Calculated properties

Q: What does MACE-MPA-0 (machine-learned potential) give for NaAgSe (P4/nmm)?
A: The lowest zone-center optical phonon frequency (negative if imaginary) is 62.44 cm^-1.

Task: estimate the PBEsol result for GeHf₂N₄ (P2₁/m).
Answer: theoretical lowest direct band-gap energy E_dir 1.522 eV